PbCd4S4Se (space group I-4m2), +3% biaxial strain in the (100) plane by LDA → electron band mass 0.18 mₑ
Ti2Si3C5 (space group R3m) by rSCAN (remark: doubtful) → electron band mass 0.76 mₑ
ZnSnO2 (space group P4mm) by LDA → electron band mass 0.47 mₑ
ordered Sn0.5Si0.5O2 (space group C2), -1.2% biaxial strain parallel to (010) by PBE → electron band mass 0.64 mₑ